interstitial O in amorphous InGaZnO4 (cooling rate of 270 × 10¹² K/s) (at a site where it rests at charge 0 as a peroxide ion, with O bonded to Zn at 2.02 Å, Ga at 2.06 Å, and O bonded to Ga at 1.98 Å, Zn at 2.03 Å) was studied in HSE06 (relaxed in HSE06) (remark: a learned potential made the glass; not checked against measurements, and a related check on crystals missed; one site in one model; includes a lasting rearrangement of the glass), where its (0/-) thermodynamic transition level below the conduction band edge equals 1.11 eV, its (-/2-) thermodynamic transition level below the conduction band edge equals 1.39 eV, its (0/2-) thermodynamic transition level above the valence band edge equals 1.43 eV, its (0/-) thermodynamic transition level above the valence band edge equals 1.57 eV and its (-/2-) thermodynamic transition level above the valence band edge equals 1.29 eV.
Within ωB97M-V/SMD//B3LYP-D4, the GeF3-OSiH3 + HF2⁻ reaction (aqueous, Ge-O cleavage, SiGe oxide cluster model) (associative attack at 1 molar etchant, with 3 more water molecules included explicitly) (remark: this method missed its lab check; the change with temperature is unreliable) is found to have a Gibbs free energy barrier at 80 °C (largest rise from the reactants or any preceding minimum) of 46.5 kJ/mol and a base-10 logarithm of the per-bond Eyring rate in s⁻¹ at 80 °C and an etchant concentration of 1 mol L⁻¹ of 6.0.
Within PBEsol on rescaled r2SCAN geometries, F trapped at a vacancy in Cu (Fm-3m) (F next to 12 Cu) (remark: not checked against measurements) is found to have an interstitial F–vacancy binding energy without zero-point correction (positive = attractive) of 2.25 eV.
Within ωB97X-D3(BJ), gaseous SiFClI2 (name: chlorofluorodiiodosilane) is found to have an I–Si–I angle of 112 degrees.
gaseous As(vinyl)Cl2 was studied in PBE0-D3(BJ), where its d(As-C), centre to ligand equals 1.927 angstrom, its d(As-Cl), centre to ligand equals 2.185 angstrom, its partial charge on the central As from IAO population analysis equals 0.75 e and its q(As) of the central atom from Bader analysis equals 1.24 e.
Within ωB97M-V/SMD//B3LYP-D4 with 12 explicit outer waters, the aqueous equilibrium [Fe(H2O)6]²⁺ + C2H3N3 ⇌ [Fe(C2H3N3)(H2O)5]²⁺ + H2O (ligand, in any protonation state: 1,2,4-triazole) (remark: this method missed its lab check; the method's mean absolute error on like measurements is 1.8 log units) is found to have a decadic logarithm of the complexation constant at 25 °C of 3.7 and a standard Gibbs free energy change for the reaction at 25 °C of -21.0 kJ/mol.
Within r2SCAN+rVV10, pseudomorphic Rh/Ta(110) is found to have a lower principal misfit strain (positive if stretched) (against its own fcc (111)) of 0.4 %, a higher principal misfit strain (positive if stretched) (against its own fcc (111)) of 23.0 % and a biaxial strain ε vs. bcc (110) at equal volume per atom (tensile > 0) of 9.6 %.
Within transition-state theory on r2SCAN+rVV10, the reaction Ru(tmm)(CO)3 → Ru(tmm)(CO)2* + CO (Ru(tmm)(CO)3 = tricarbonyl(trimethylenemethane)ruthenium) at a full inhibitor layer of pivalic acid (bound by tBuCOOH + OH* → C5H9O2* + H2O; 2.8 per nm²) on a-SiO2 slab with 4.1 surface OH per nm² (in-plane cell area 1.45 nm², pressure of the gas 10 Pa) (remark: not checked against measurements; one patch of a glass that a learned potential made; the slab has a lower form; with estimated vibrations) is found to have a log10 of the net rate per site in s⁻¹ at 150 °C, for this reaction in the absence of competing ones of -25.7, a log10 of the net rate per site in s⁻¹ at 250 °C, for this reaction in the absence of competing ones of -21.1 and a log10 of the net rate per site in s⁻¹ at 350 °C, for this reaction in the absence of competing ones of -18.0.
A Ga atom (bonded to 4 O; 3.70 Å from the defect) at an O vacancy (charge 0; the missing O was bonded to 3 In and 1 Ga; nearest metals Ga at 1.8 Å, In at 1.8 Å, In at 2.2 Å, In at 2.5 Å and Ga at 3.3 Å) in amorphous In-Ga mixed oxide with a molar In-to-Ga ratio of 1:1 was studied in HSE06 on r2SCAN geometries (remark: such values missed their lab check; a learned potential made the glass), where its ⁷¹Ga quadrupole coupling constant (C_Q) equals 19.7 MHz.
wurtzite AlN with Sc on 16.7% of the cation sites ((0001) film at 0% biaxial strain, one quasi-random Al40Sc8N48 cell) was studied in r2SCAN (remark: not checked against measurements), where its static dielectric tensor component ε11 = ε22 at constant strain (3 ∥ c) equals 8.64 and its clamped static relative permittivity along the c axis equals 10.94.
Within detailed balance with unit sticking on rev-vdW-DF2, Al(CH3CH(CH2)CH3)F2 adspecies on the Al-terminated (100) surface of RuAl (remark: this method missed its lab check on binding energies) is found to have a base-10 logarithm of the desorption rate constant in s⁻¹ at 200 °C of -8.5, a base-10 logarithm of the desorption rate constant in s⁻¹ at 300 °C of -3.9 and a base-10 logarithm of the desorption rate constant in s⁻¹ at 400 °C of -0.6.
The Cr_Ga defect in wurtzite GaN (P63mc) (charge +1, spin 1, about C3v symmetry, nucleus: Ga with 4 N at 1.94 to 1.96 Å, 6.07 Å from the atom with the most spin, mean of 6 alike) was studied in r2SCAN on HSE06 geometries, where its nuclear quadrupole coupling constant (NQCC) of gallium-69 equals 4.41 MHz and its Voronoi spin population of the atom equals 0.000 electrons.
Within rev-vdW-DF2//r2SCAN+rVV10, CF3C2H4SH adsorbed on clean (0001) surface of ruthenium (supercell area of 1.01 nm²) (remark: this method missed its lab check on desorption) is found to have an adsorption energy for molecular (undissociated) adsorption, negative if favourable of -1.66 eV.
Within RPBE//r2SCAN+rVV10, the etch step (*Si)SiI3 + I(g) → *Si• + SiI4(g) (I• breaking the last Si-Si back bond; once the site has reacted with 2 HI) on Si(100)(2×1)-H, one H atop each dimer atom (cell area 1.18 nm²) (remark: r2SCAN+rVV10 missed its lab check on barriers; a barrierless path may exist; a lower path may exist; its electronic state is in doubt; other bonds change too; semilocal DFT tends to lower or remove radicals' barriers) is found to have an activation barrier relative to the adsorbed state of 1.06 eV and a reverse barrier height referenced to the adsorbed products of 2.83 eV.
Within ωB97M-V/C-PCM//B3LYP-D4, the aqueous cleavage of the B-O bond of [B(OH)3-OSiH3]⁻ (a cluster model of borosilicate glass) by water (3 further explicit waters, in pure water, dissociative path) (remark: this method missed its lab check) is found to have a Gibbs free energy barrier at 25 °C (largest rise from the reactants or any preceding minimum) of 39.0 kJ/mol and a per-bond log10 TST rate (rate in s⁻¹) in water alone at T = 25 °C of 6.0.
The Ge_B defect in BN (F-43m) (+1 charge state, 1 × 10²⁰ defects per cm³, excluding phonon scattering by free carriers) was studied in r2SCAN + T-matrix and Boltzmann transport (remark: this method missed its lab check on dopants that give free carriers), where its LTC at room temperature with the defect modelled solely by its mass difference ΔM equals 356 W/m-K.
Within a collision-limit estimate on ωB97M(2)//PBE0-D3(BJ), the gas-phase reaction Sn(dmap)2 → Sn(dmap) + dmap (dmap: 1-dimethylamino-2-propoxo) (remark: not checked against measurements) is found to have a log10 of the upper limit to the high-pressure-limit rate constant (s⁻¹) at 200 °C of -23.0, a log10 of the upper limit to the high-pressure-limit rate constant (s⁻¹) at 300 °C of -15.2 and a log10 of the upper limit to the high-pressure-limit rate constant (s⁻¹) at 400 °C of -9.7.
Within DLPNO-CCSD(T)/CBS//B3LYP-D4 plus ωB97M-V/SMD solvation with no outer waters, the conversion of [SbF2(OH)(H2O)2] to [SbF3(H2O)2] in water with uptake of HF and release of H2O (remark: not checked against measurements, and ωB97M-V/SMD's mean absolute error on binding constants is 8.1 log units) is found to have a logarithmic equilibrium constant log K at 25 °C of 5.3.
The Cu_Al + B_i defect complex in Al (Fm-3m) (supercell of 108 sites, d_pair = 2.11 Å, no host neighbors in common, CN(B–Al) = 5) was studied in r2SCAN, where its minimum B-Al distance equals 2.13 angstrom.
the dissociation of an isolated RhH2F molecule into RhHF and H⁻ upon capture of a free electron was studied in CCSD(T)//ωB97X-D3(BJ) (remark: not checked against measurements; a species has a lower, rearranged form), where its reaction threshold energy from thermochemistry at 0 K equals 2.11 eV.
MoO2Cl2 adsorbed on a-Ta2O5 slab with 4.7 surface OH per nm² (in-plane cell area 1.27 nm², pressure of the gas 10 Pa) was studied in transition-state theory on optB88-vdW//r2SCAN+rVV10 (remark: not checked against measurements; includes a surface proton's move; one patch of a glass that a learned potential made; the slab has a lower form), where its common logarithm of the fraction of sites occupied by the intact molecule at equilibrium at 250 °C, disregarding reactions equals -0.1.
Within r2SCAN, a free-standing 0.37 nm thick (101) film of Mo2N (I41/amd) (6 atomic layers, both faces Mo-terminated and cut 0.94 Å above the next Mo/N layer, 300 K, current along [1-1-1]) (remark: not checked against measurements; magnetic here, unlike the bulk, perhaps spuriously) is found to have a width-normalized ballistic conductance of 4.18 G₀/nm, a ballistic conductance per unit area of 0.863 ×10¹⁵ S/m², a ballistic conductance per unit area relative to bulk of 0.970, a σ/σ_bulk (same constant τ) of 0.860 and a ratio of majority-spin to total ballistic conductance of 48 %.
Within RPBE//r2SCAN+rVV10, hydroxylated monoclinic HfO2(001), with 7.6 bridging OH per nm², after replacing 5.7 OH per nm² by Br (1.05 nm² cell) is found to have a shift of the vacuum level from the unmodified surface, relative to the potential deep in the slab of 1.46 eV.
the exchange reaction ZrCl4(g) + SiH2Cl2(g) → ZrHCl3(g) + SiHCl3(g) was studied in PBE0-D3(BJ)//ωB97X-D3(BJ) (remark: not checked against measurements), where its enthalpy of reaction at 298 K equals 106.7 kJ/mol.
gaseous MoF5(SH) was studied in PBE0-D3(BJ), where its molecular dipole moment equals 2.16 D, its HOMO eigenvalue equals -9.07 eV, its calculated HOMO-LUMO energy gap equals 4.01 eV, its zero-point vibrational energy (ZPVE) equals 58.3 kJ/mol, its standard molar entropy at 298 K equals 389 J/(mol K) and its harmonic IR peak position of the most intense band equals 722 cm⁻¹.
thermal ALD, film: CoAl, starting surface: CoAl(110), mixed Al/Co termination, pulse sequence: Co(CH2CHCH2)(CO)3, Al(CH3)2Cl, H2 (doses: 10 Pa for 2 s then 100 Pa for 10 s then 100 Pa for 10 s, with 5 s purges) was studied in a mean-field microkinetic model on optB88-vdW//rev-vdW-DF2 (worse than guessing on published processes) (remark: this model missed its lab check; growth from the precursor alone may be false; the model has no sink for the precursor's carbon, so any that stays limits growth; self-limited growth, with solid Al2O3 favoured), where its net per-cycle Al growth at 100 °C equals 0.42 atoms/nm² and its net per-cycle Co growth at 100 °C equals 0.42 atoms/nm².
Within harmonic transition-state theory on optB88-vdW//rev-vdW-DF2, the reaction H2O* + F* → HF* + OH* on Si-terminated tetragonal WSi2(112) (remark: the same calculation in rev-vdW-DF2 missed its lab check on barriers; the surface itself rearranges) is found to have a log10 of the forward rate constant in site⁻¹ s⁻¹ at 200 °C and unit coverages of 6.2, a log10 of the forward rate constant in site⁻¹ s⁻¹ at 300 °C and unit coverages of 7.1, a log10 of the forward rate constant in site⁻¹ s⁻¹ at 400 °C and unit coverages of 7.7 and a common logarithm of the rate constant of the back reaction in s⁻¹ per site, at 300 °C and unit coverages of 10.6.
Within optB88-vdW//rev-vdW-DF2, Br-covered Mo(111) surface (atomic Br adlayer) (A = 1.2 nm²) is found to have an average formation energy per adsorbate with respect to Br2 gas, 0.8 adsorbates/nm² of -2.85 eV, an average formation energy per adsorbate with respect to Br2 gas, 5.0 adsorbates/nm² of -2.96 eV, an average formation energy per adsorbate with respect to Br2 gas, 5.8 adsorbates/nm² of -2.96 eV, an average formation energy per adsorbate with respect to Br2 gas, 6.7 adsorbates/nm² of -2.86 eV, an average formation energy per adsorbate with respect to Br2 gas, 7.5 adsorbates/nm² of -2.72 eV and an average formation energy per adsorbate with respect to Br2 gas, 9.2 adsorbates/nm² of -2.33 eV.
Within PBE0-D3(BJ)//ωB97X-D3(BJ), gaseous BH2(PH3) (name: dihydrido(phosphine)boron) (remark: not checked against measurements) is found to have a vertical ionization potential of 7.06 eV, an adiabatic ionization energy of 6.84 eV, an adiabatic EA with rearrangement of the anion of 2.76 eV and a vertical detachment energy of the rearranged anion of 3.19 eV.
the O-site N dopant in amorphous InGaZnO (In/Ga/Zn = 4/1/1) (charge state 0, N–Ga bond length 1.92 Å, N–In bond lengths 2.12 and 2.13 Å) was studied in r2SCAN (remark: a learned potential made the glass), where its net atomic charge of that N from Bader analysis equals -1.13 e.
the arsenic dangling bond with two Ga and one In back-bond neighbors near the interface between Al2O3 and In0.5Ga0.5As(110) (0.6 Å inside In0.5Ga0.5As from interface 1, the top In0.5Ga0.5As (110) surface capped by Al2O3) was studied in r2SCAN (remark: one site in one model; shallow levels aren't counted; the defect moves or rebonds away from this site), where its equilibrium defect charge state across the full band gap of In0.5Ga0.5As equals -1 e.
the aqueous conversion of [VOCl(H2O)4]⁺ (distorted octahedral, doublet) to [VOCl(H2O)3]⁺ (square pyramidal, doublet) (balanced with H2O(l)) was studied in LC-ωPBE-D3(BJ)/SMD//B3LYP-D4 with no outer waters (remark: not checked against measurements), where its ΔG°(25 °C) equals 9.1 kJ/mol.